hexagonal Hf₃Ti₂Ge₃ (space group P6₃/mcm) by DFT (PBEsol) => average volume per atom 17.2 Å³/atom
triclinic Pd₁₅OsSe₃₂ (space group P1̄) by DFT (r2SCAN) => average volume per atom 20.7 Å³/atom